The tin–antimony complex (Sn_{Ge}–Sb_{Si}) in zinc blende Si0.5Ge0.5 (an ordered alloy, charge +1, atom: Sb with 3 Ge at 2.60 Å and 1 Sn at 2.75 Å, part of the defect) was studied in PBEsol ΔSCF on r2SCAN geometries (remark: such values missed their lab check, which had only other elements; one k-point can split like atoms by about 0.3 eV), where its Sb 3d BE shift referenced to the antimony-on-silicon defect with charge +1 equals -0.09 eV.